compound	symmetry	system	method	remark	result
Si(SiH3)F2-SiH3 + HF2⁻ + NH4⁺ (aqueous Si–Si cleavage, Si cluster model)	-	associative route in 1 M pre-associated etchant with 3 extra explicit solvent waters, an alternative to the lowest-lying route located	PBE0-D3(BJ)/SMD//B3LYP-D4	this method missed its lab check; rough, as a constrained structure stands in for a saddle	maximum Gibbs energy rise from the reactants or any minimum to a later transition state at 25 °C 78.5 kJ mol⁻¹
wolfram (W)	Im-3m, #229	Si on W's site at the 1/2⟨111⟩ 71° mixed dislocation, dislocation with b = 1/2⟨111⟩ lying along ⟨111⟩ in the (110) slip plane, defect–image distance 8.2 Å along the line	GGA-PBEsol	-	shortest interatomic distance to Si in the bulk crystal 2.73 Å; Löwdin partial charge of Si in bulk material -0.27 e
the reaction Rh(cyclo[C(CHCH3)CHCHCHCH])* → Rh* + cyclo[C(CHCH3)CHCHCHCH]* on Rh(111)	-	-	RPBE//rev-vdW-DF2	-	Ea from the adsorbed reactant 0.44 eV
rutile TiO2–ZrO2 with (100) superlattice ordering	-	3 and 1 cation planes in turn, stress-free, space group P2, the ideal rutile cell's axes, single domain at 0 K and fixed strain	GGA-PBEsol	the same calculation in r2SCAN+rVV10 missed its lab check; the cell is polar, so this may be a frozen ferroelectric's response; undoped rutile TiO2 comes out much too soft	mean static relative permittivity 71.6; out-of-plane εs 71.4; static relative permittivity along the a axis 71.4; static permittivity in the b direction 78.2; static dielectric tensor component εcc 65.2
[CoCl3(H2O)3](aq)	-	octahedral coordination, spin singlet	B3LYP-D4/C-PCM with no outer waters	-	largest harmonic wavenumber 3782 cm^-1
diamond cubic Si	Fd-3m	Al on Si's site, charge -1	HSE06	-	d(Al–Si) for the 4 closest Si atoms 2.41 Å; harmonic aluminum–silicon stretch constant for the 4 closest silicon atoms 7.8 eV/Å²
a-SiO2 with a surface OH coverage of 4.1 per nm²	-	HfCl4 adsorbed on a full inhibitor layer of 1,2,4-triazole (bound by triazole + OH* → C2H2N3* + H2O; 3.4 per nm²), simulation cell cross-section 1.45 nm²	transition-state theory on optB88-vdW//r²SCAN+rVV10	not checked against measurements; one patch of a glass that a learned potential made; the slab has a lower form; with estimated vibrations	Arrhenius activation energy for molecular desorption (250 °C) 1.55 eV; base-10 logarithm of the rate constant for desorption of the intact molecule in s⁻¹ at 150 °C -0.5; base-10 logarithm of the rate constant for desorption of the intact molecule in s⁻¹ at 250 °C 3.0; base-10 logarithm of the rate constant for desorption of the intact molecule in s⁻¹ at 350 °C 5.4
a-Al2O3 with a surface OH coverage of 7.2 per nm²	-	MoCl5 adsorbed on a full inhibitor layer of ethanol (bound by EtOH + OH* → C2H5O* + H2O; 5.4 per nm²), less one molecule per cell,, simulation cell cross-section 1.11 nm²	transition-state theory on rev-vdW-DF2//r²SCAN+rVV10	not checked against measurements; one patch of a glass that a learned potential made; the slab has a lower form; with estimated vibrations	base-10 logarithm of the rate constant for desorption of the intact molecule in s⁻¹ at 250 °C 12.6
NbNiTe5	Cmcm	r2SCAN structure, axes a < b < c	GGA-PBEsol	without dispersion, so weakly bound layers or chains may lie too far apart	ballistic conductance per unit area across the (111) plane 0.275 ×10¹⁵ S/m²
interstitial H in amorphous In-Ga-O with an In/Ga atomic ratio of 1/5	-	180-atom supercell, sample 8	DD-PBE0 + transition-state theory with r²SCAN prefactors	a learned potential made the glass; the activation energy is too high, to judge by measurements	Ea of defect diffusion in charge state +1, 100–400 °C 1.29 eV; log10 of the Arrhenius prefactor of the diffusivity in cm²/s for charge +1 between 100 and 400 °C -0.6
the aqueous cleavage of the Si-Si bond of Si(SiH3)2(OH)-SiH3 (a cluster model of silicon) by F⁻	-	1 further explicit water, etchant at 1 mol/L, associative path	r²SCAN-D4/SMD//B3LYP-D4	this method missed its lab check; with so few waters the separated reactants lie too high, so the etchant seems too reactive	free energy of the pre-reaction complex with respect to the isolated reactants at 25 °C -18.9 kJ mol⁻¹; Gibbs free energy of the first transition state (Si-F bond formation) relative to the separated reactants at 25 °C 1.7 kJ mol⁻¹; ΔG for forming the first intermediate, an adduct, from the separate reactants at 25 °C -1.2 kJ mol⁻¹; Gibbs free energy of TS2 (Si–Si bond cleavage) relative to the separated reactants at 25 °C 20.3 kJ mol⁻¹; ΔG(IM2) relative to isolated reactants (bond cleaved, new group on central atom, T = 25 °C) 8.9 kJ mol⁻¹; Gibbs energy ΔG of the post-reactive complex relative to the reactants at infinite separation (25 °C) -81.0 kJ mol⁻¹
the gas-phase dissociative electron attachment e⁻ + CoOBr → CoO + Br⁻	-	-	PBE0-D3(BJ)//ωB97X-D3(BJ)	not checked against measurements	0 K thermochemical threshold energy 0.31 eV
gas-phase dissociative ionization e⁻ + SiF3(NMe2) → SiF2(NMe2) + F⁺ + 2 e⁻	-	-	PBE0-D3(BJ)//ωB97X-D3(BJ)	not checked against measurements	0 K thermochemical threshold energy 24.13 eV
(0001) surface of β-Si3N4 bearing 6.0 chlorine atoms and 6.0 NH groups per square nanometer	-	reaction Cl* + aniline → NHPh* + HCl, at a gas pressure of 10 Pa, in a 1.50 nm² simulation cell	transition-state theory on rev-vdW-DF2//r²SCAN+rVV10	this method missed its lab check on sticking probabilities	Arrhenius Ea of the reaction from the adsorbed state at 250 °C 1.67 eV; lg(k/s⁻¹) for the reaction starting from the adsorbed state, 250 °C -5.5; base-10 logarithm of the reverse rate coefficient in s⁻¹ at 250 °C -1.8; log10 of the reaction probability per surface collision at 250 °C -19.4
bilayer of α-In2Se3 (fourfold side down) on α-In2Se3 (fourfold side up) in AcBbA AbBcA stacking	-	P⊥ = 0.5 GPa, sites bottom → top, anions uppercase	optB86b-vdW	not checked against measurements; a layer's own planes slip at some shifts, so it may keep its form only by symmetry; sensitive to the choice of valence shells	energy (enthalpy) relative to AcBbA BcCaB stacking 131.53 meV per unit cell; distance from the top atomic plane of the lower layer to the bottom atomic plane of the upper layer 3.699 Å
a free-standing (001) film of 6 cation layers cut from tetragonal (P42/nmc) HfO2	-	indexed on a 3.6 × 3.6 × 5.2 Å cell, with 1 H2O taken up on each face per 25 Å² cell	r²SCAN on r²SCAN+rVV10 geometries	not checked against measurements	E(parent bulk) − E(monoclinic P21/c bulk) 147.5 meV per cation